Task: estimate the DFT (PBEsol) result for a Bi-for-Ta substitution (Bi_Ta) (next to 2 Mo, 2 Ta and 4 W) in Mo2W3Ta3 in Amm2 (site fraction 1/12).
Answer: substitution energy E_sub 3.26 eV